First-principles data

orthorhombic BiSbS3 in Pnma, no. 62, bismuth vacancy defect; r2SCAN+rVV10 with HSE06 band edges; zero-phonon energy for electron capture at a centre of charge +3: 1.24 eV; relaxation energy for electron capture in charge state +3: 1.34 eV
tetragonal ZrO2 in P4_2/nmc, no. 137, vanadium substituting for zirconium; HSE06; zero-phonon energy for electron capture at a centre of charge 0: 3.00 eV; relaxation energy for electron capture in charge state 0: 1.41 eV; mean phonon energy ħω for electron capture at q = 0: 71 meV; S (Huang–Rhys, lower bound) for e⁻ capture at q = 0: 19.8; classical nonradiative multiphonon (NMP) barrier for electron capture in charge state 0: 0.45 eV; photoluminescence peak energy for radiative recombination of a conduction-band electron with the defect in charge state 0: 1.60 eV
beta-TeO3, nickel substituting for tellurium; r2SCAN with HSE06 band edges; E_ZPL (hole capture, initial charge -1): 1.49 eV; relaxation energy for hole capture in charge state -1: 0.40 eV; average phonon energy for hole capture in charge state -1: 54 meV; lower limit on the Huang–Rhys factor for hole capture by a center of charge -1: 7.5; classical barrier for nonradiative hole capture in charge state -1: 0.73 eV; vertical emission energy for radiative hole capture by the -1 state: 1.09 eV
orthorhombic AlF3 in Cmcm, no. 63, fluorine vacancy defect, 8g site at (0.22, 0.73, 0.25); r2SCAN with HSE06 band edges; E_ZPL (hole capture, initial charge 0): 7.23 eV; relaxation energy for hole capture in charge state 0: 2.87 eV; average phonon energy for hole capture in charge state 0: 60 meV; lower limit on the Huang–Rhys factor for hole capture by a center of charge 0: 48.0; classical barrier for nonradiative hole capture in charge state 0: 1.65 eV; vertical emission energy for radiative hole capture by the 0 state: 4.36 eV
monoclinic YSbSe3 in P2_1/m, no. 11, selenium-on-antimony antisite; r2SCAN+rVV10 with HSE06 band edges; E_ZPL (hole capture, initial charge -2): 0.80 eV; relaxation energy for hole capture in charge state -2: 0.52 eV; average phonon energy for hole capture in charge state -2: 5 meV; lower limit on the Huang–Rhys factor for hole capture by a center of charge -2: 112.5; classical barrier for nonradiative hole capture in charge state -2: 0.04 eV
tetragonal ordered Hf0.5Ti0.5O2 in I4_1/a, no. 88, interstitial hydrogen atom; r2SCAN with HSE06 band edges; E_ZPL (hole capture, initial charge 0): 3.88 eV; relaxation energy for hole capture in charge state 0: 0.81 eV; average phonon energy for hole capture in charge state 0: 81 meV; lower limit on the Huang–Rhys factor for hole capture by a center of charge 0: 10.0; classical barrier for nonradiative hole capture in charge state 0: 2.91 eV; vertical emission energy for radiative hole capture by the 0 state: 3.07 eV
zinc-blende Ge0.5Si0.5 in F-43m, no. 216, cobalt substituting for silicon; r2SCAN with HSE06 band edges; zero-phonon energy for electron capture at a centre of charge 0: 0.61 eV; relaxation energy for electron capture in charge state 0: 0.15 eV; mean phonon energy ħω for electron capture at q = 0: 32 meV; S (Huang–Rhys, lower bound) for e⁻ capture at q = 0: 4.8; classical nonradiative multiphonon (NMP) barrier for electron capture in charge state 0: 0.34 eV; photoluminescence peak energy for radiative recombination of a conduction-band electron with the defect in charge state 0: 0.45 eV
Sc3GaTe6 in Cmc21, interstitial Sc; r2SCAN+rVV10 with HSE06 band edges (remark: further charges may be stable); E_ZPL (hole capture, initial charge +1): 0.66 eV; relaxation energy for hole capture in charge state +1: 0.44 eV